Calculated properties

## monoclinic Nb20Co3Pt6Si (Pm)
DFT-r2SCAN results
G: 99 GPa
tensile modulus: 257 GPa

## hexagonal Ti4Ge2N3 (P6_3/mmc)
DFT-r2SCAN results
G: 117 GPa
tensile modulus: 294 GPa

## rhombohedral nickel stannate (NiSnO3) (R-3)
r2SCAN+U results
G: 83 GPa
tensile modulus: 216 GPa

## Ag7PSe6 (P213)
DFT-r2SCAN results
G: 13 GPa
tensile modulus: 36 GPa